Simulation summary

r²SCAN+rVV10 predicts that NiSn3Ge8Te12 (P1, no. 1) has a heat of formation of -0.1 eV/atom. r2SCAN meta-GGA gives VNi5Pt6 (Cmmm, no. 65) a heat of formation of -0.3 eV/atom. r2SCAN meta-GGA predicts that Hf3MoZn2 (Cmmm, no. 65) has a heat of formation of -0.2 eV/atom. r²SCANh predicts that MnIn17Al18P36 (Pm, no. 6) has a heat of formation of -0.6 eV/atom. r2SCAN meta-GGA predicts that CaIrB (Pnma, no. 62) has a heat of formation of -0.5 eV/atom. r²SCAN+rVV10 gives Cs2Cu2TiSe4 (P42/mcm, no. 132) a heat of formation of -1.1 eV/atom. r²SCAN+U predicts that Mn24HfSi7O32F16 (Cm, no. 8) has a heat of formation of -2.7 eV/atom. r2SCAN meta-GGA gives Ba3O2(SO4) (Cmc21, no. 36) a heat of formation of -2.5 eV/atom. r²SCAN+U predicts that Mn6AuAs7O24 (P21/m, no. 11) has a heat of formation of -1.6 eV/atom. r2SCAN meta-GGA predicts that Er3GaS6 (Cmc21) has a heat of formation of -2.0 eV/atom. HSEsol predicts that CdSiN2 (Pna21, no. 33) has a heat of formation of -0.7 eV/atom. r2SCAN meta-GGA gives TlSmS2 (R-3m, no. 166) a heat of formation of -1.7 eV/atom.